Computed values

Al2Cu in P4/mmm, #123 by PET-OMat-S (machine-learned potential) → wavenumber of the lowest-lying optical phonon at the Brillouin zone centre (negative if imaginary) 142.6 cm⁻¹
Al2TeSe in R3m by optB88-vdW → wavenumber of the lowest-lying optical phonon at the Brillouin zone centre (negative if imaginary) 61.40 cm⁻¹
Sn4SSeTe2 in P2/m by PET-OMat-S (machine-learned potential) → wavenumber of the lowest-lying optical phonon at the Brillouin zone centre (negative if imaginary) -55.61 cm⁻¹
rutile germanium oxide, +4.5% shear deformation between [100] and [001] by PBE → wavenumber of the lowest-lying optical phonon at the Brillouin zone centre (negative if imaginary) 150.3 cm⁻¹
Fe2BSb in P2_1, #4 by MACE-MPA-0 (machine-learned potential) → wavenumber of the lowest-lying optical phonon at the Brillouin zone centre (negative if imaginary) 74.55 cm⁻¹
NaAgF2 in P4/mmm, #123 by PBEsol → wavenumber of the lowest-lying optical phonon at the Brillouin zone centre (negative if imaginary) 77.85 cm⁻¹, average high-frequency dielectric constant 3.275, isotropically averaged refractive index n(λ → ∞) 1.810
SrAgOF in P4/nmm, #129, pressurized to 2 GPa by PET-OMat-S (machine-learned potential) → wavenumber of the lowest-lying optical phonon at the Brillouin zone centre (negative if imaginary) -129.4 cm⁻¹
SiGe3 in P-4m2 by SevenNet-l3i5 (machine-learned potential) → wavenumber of the lowest-lying optical phonon at the Brillouin zone centre (negative if imaginary) 101.0 cm⁻¹
La3Mn3Al2C2 in P-4m2 by MACE-MPA-0 (machine-learned potential) (remark: doubtful: it relaxed to a cell whose proportions differ from the given one's by over 8%) → wavenumber of the lowest-lying optical phonon at the Brillouin zone centre (negative if imaginary) -146.9 cm⁻¹
ordered HgS0.5Se0.5 in P3m1, #156, under uniaxial strain of -1% in the [0001] direction by PBEsol → wavenumber of the lowest-lying optical phonon at the Brillouin zone centre (negative if imaginary) 20.33 cm⁻¹
ZrMoN2 in R-3m by PBEsol → wavenumber of the lowest-lying optical phonon at the Brillouin zone centre (negative if imaginary) 126.7 cm⁻¹
Ca2TiZrO6 in P4/mmm by PBE → wavenumber of the lowest-lying optical phonon at the Brillouin zone centre (negative if imaginary) -251.8 cm⁻¹